Calculated properties

* orthorhombic Pb$_2$AsVO$_6$ (Pmm2, No. 25), on the lattice of Pb2AsTaO6: PBEsol net magnetization 0.02 Bohr magnetons per atom
* orthorhombic SnCoAuF$_7$ (Cmcm, No. 63): PBE+U length of lattice vector a 6.601 Å, cell parameter along the b axis 10.47 Å, lattice parameter c 8.103 Å
* cubic AuCuPt$_2$ (Fm$\bar{3}$m, No. 225): PET-MAD-S 1.6 (machine-learned potential) E$_f$ 0.08 eV per atom
* cubic Ni$_4$N (tetranickel nitride) (P$\bar{4}$3m, No. 215), on the lattice of Mn4N: PBE DOS within ~0.2 eV of E$_F$ 0.878 states/eV per atom
* tetragonal ordered HgS$_{0.6}$Se$_{0.4}$ (I$\bar{4}$m2, No. 119): PET-OMat-S (machine-learned potential) incompressibility 45 GPa
* Pd3Ag3Sn2 (Pmm2): MACE-MPA-0 (machine-learned potential) incompressibility 91 GPa
* orthorhombic ordered Ta$_{0.5}$Nb$_{0.5}$P (Pmm2, No. 25), +1.6% uniaxial strain along [010]: PBE distance from Ta to its farthest first-shell neighbor 2.553 Å, average lateral strain -0.597 %
* D022 niobium trialuminide: PBEsol DOS within ~0.2 eV of E$_F$ 0.133 states/eV per atom, isotropic shear modulus μ (Hill approximation) 110.8 GPa, E$_{Hill}$ 260.4 GPa, single-crystal elastic constant C11 258.4 GPa, single-crystal elastic constant C12 101.2 GPa, single-crystal elastic constant C13 50.41 GPa
* rock-salt tin(II) selenide: rev-vdW-DF2 isotropic shear modulus μ (Hill approximation) 30.39 GPa, E$_{Hill}$ 76.19 GPa, Poisson's ratio (Voigt–Reuss–Hill average) 0.254, longitudinal acoustic velocity (polycrystalline average) 3.915 km/s, isotropic aggregate V$_S$ 2.249 km/s, Debye temperature Θ$_D$ from the average sound velocity 246.9 K [lab value: SnSe (Pnma): shear modulus = 9.7 GPa (ultrasonic pulse echo), longitudinal speed of sound = 2730 m/s, or 2.73 km/s (ultrasonic pulse echo), transverse speed of sound = 1250 m/s (ultrasonic pulse echo); SnSe (orthorhombic, Pnma): Debye temperature = 210 K (80 K); SnSe (α, Pnma): Young's modulus = 39 GPa, Poisson's ratio = 0.22]
* monoclinic AlLuLa$_2$O$_6$ (C2/m, No. 12): r²SCAN conduction-band effective mass 1.06 m0
* Ta2O5 (Cmmm), +1% uniaxial strain along [010]: PBE length of lattice vector a 3.850 Å, cell parameter along the b axis 13.28 Å, lattice parameter c 3.891 Å, D$_{calc}$ 7.378 g cm⁻³, average nearest-neighbor distance ⟨d$_{NN}$⟩ 1.951 Å, smallest first-neighbour distance of oxygen 1.922 Å [lab value: unstrained Ta2O5 (phase not stated): density = 8.2 g/cm³ (given as specific gravity)]
* orthorhombic ZrTiCrN$_3$ (Imm2, No. 44), +1% biaxial strain in the (001) plane: PBE DOS within ~0.2 eV of E$_F$ 0.355 states/eV per atom, spin polarisation of the electronic states near the Fermi level -18.51 %, largest local magnetic moment (spin contribution) 2.164 μ_B, strain-induced change in total energy 2.880 meV per atom, mean in-plane stress (negative in compression) 4.562 GPa
* monoclinic SnGeInSb$_3$Te$_8$ (Pm, No. 6): PBEsol E$_f$ -0.07 eV per atom
* trigonal ordered MoSSe$_{0.5}$Te$_{0.5}$ (P3m1, No. 156), -1.5% biaxial strain in the (0001) plane: PBE+D3(BJ) length of lattice vector a 3.215 Å, lattice parameter c 12.65 Å, D$_{calc}$ 6.785 g cm⁻³, average nearest-neighbor distance ⟨d$_{NN}$⟩ 2.470 Å, smallest first-neighbour distance of molybdenum 2.393 Å, distance from Mo to its farthest first-shell neighbor 2.703 Å
* orthorhombic Zr$_2$PbSrO$_6$ (Amm2, No. 38): PBEsol direction-averaged hole mass m$_h$ (harmonic mean) 0.704 m0
* tetragonal SnTiBa$_2$O$_6$ (P4mm, No. 99), +2% biaxial strain in the (001) plane, other dimensions held: PBE average nearest-neighbor distance ⟨d$_{NN}$⟩ 2.177 Å, smallest first-neighbour distance of barium 2.912 Å, distance from Ba to its farthest first-shell neighbor 3.020 Å